Formula & Space group & System & Functional & Remark & Result \\
\hline
Ti$_{47}$VGe$_{47}$Si & Pm & - & r2SCAN & the magnetic order is undecided & magnetic moment 0.0 μB/atom \\
ScHf$_{3}$C$_{3}$ & P2/m & - & r²SCAN+rVV10 & - & mass density 10.23 g/cc; energy relative to competing phases 49 meV/atom; cohesive energy (E$_{coh}$) 7.69 eV per atom; DOS at the Fermi level 0.28 per eV per atom \\
TiNb$_{2}$Co$_{2}$NiSi$_{3}$ & Pnma & (021) surface, spin-paired calculation & r2SCAN & - & surface energy σ 3.0 J/m² \\
Nb$_{3}$Cu$_{2}$Pb$_{2}$ & P4/mmm & - & r2SCAN & - & magnetic moment 0.0 μB/atom \\
defect chalcopyrite CdAl$_{2}$Te$_{4}$ & I-4 & - & r²SCAN+rVV10 & - & calculated band gap 2.2 eV \\
PbCd$_{7}$Cl$_{12}$F$_{6}$ & P312 & - & G0W0 from r²SCAN & - & one-shot GW band gap 4.05 eV \\
KSc$_{3}$O$_{4}$ & R-3m & (0001) surface & r2SCAN & - & WF 2.9 eV \\
Mg$_{2}$NiO$_{4}$ & Cmmm & - & r²SCAN+U & - & magnetic moment 0.0 μB/atom \\
TiPdSi & Pnma & (210) surface & r2SCAN & - & WF 4.6 eV \\
Sc$_{6}$Zr$_{21}$C$_{26}$ & Fm-3m & - & r2SCAN & - & modulus of rigidity 150 GPa; Young modulus 362 GPa \\
Y$_{2}$ScTiGe$_{2}$ & P4$_{2}$/mmc & - & r2SCAN & - & highest magnetic moment on any atom 1.29 μ_B; saturation magnetisation μ_0M_s 0.26 T; absolute DOS spin polarization at E$_{F}$ 61 %; energy of the lowest non-ferromagnetic order relative to the ferromagnetic state 70 meV per magnetic atom \\
Ag$_{8}$Mg$_{3}$PdSi$_{4}$Se$_{16}$ & P-4m2 & - & HSEsol & - & volume per atom 24 Å³/atom \\
TaNiB2 & Cmcm & - & r2SCAN & - & modulus of rigidity 207 GPa; Young modulus 507 GPa \\
YMgScO$_{4}$ & Pnma & - & r2SCAN & - & mass density 4.66 g/cc; energy relative to competing phases 78 meV/atom; cohesive energy (E$_{coh}$) 6.57 eV per atom \\
Zr$_{15}$GeO$_{32}$ & I-42m & - & r2SCAN & - & formation energy per atom -3.6 eV per atom \\
Hf$_{2}$Zr$_{4}$AgHg & Pmmm & (100) surface & r²SCAN+rVV10 & - & surface energy σ 2.0 J/m² \\